2H-MoTe2 (P63/mmc), Na on Mo's site by HSE06 -> zero-phonon line (ZPL) for hole capture at q = -2 0.65 eV, E_rel (h⁺ capture at q = -2) 0.06 eV, PL peak position for radiative hole capture by the -2 charge state 0.59 eV, full width at half maximum of the emission band at 300 K for hole capture at charge -2 0.14 eV
amorphous In-Zn mixed oxide with a molar In-to-Zn ratio of 2:1, In atom (bonded to 5 O; 2.78 Å from the defect) at interstitial H (charge +1; as a hydroxyl; nearest metals Zn at 2.3 Å, In at 2.6 Å, In at 2.7 Å, In at 2.7 Å and In at 2.8 Å) by HSE06 on r²SCAN geometries (remark: such values missed their lab check, which had only other elements; a learned potential made the glass; the structure isn't a minimum in HSE06) -> ¹¹⁵In NQCC (C_Q) 298 MHz
monoclinic hafnium dioxide (P21/c), Br-for-O substitution (BrO), charge 0, spin 1/2, on the O site with 3 Hf at a mean 2.08 Å, about C1 symmetry, nucleus: Hf with 7 O at 2.04 to 2.23 Å, 3.24 Å from the atom with the most spin by HSE06 -> spin density integrated over the atom's Voronoi cell 0.034 electrons, atomic d spin population ρd (PAW sphere) 0.033 electrons
a-InGaZnO (In:Ga:Zn = 3:1:1), O atom (bonded to 3 In and 1 Zn at 2.02 to 2.35 Å), undefected host, quenched structure no. 6 by r²SCAN with semicore states (remark: such values missed their lab check; a learned potential made the glass) -> C_Q (e²qQ/h) of ¹⁷O 1.78 MHz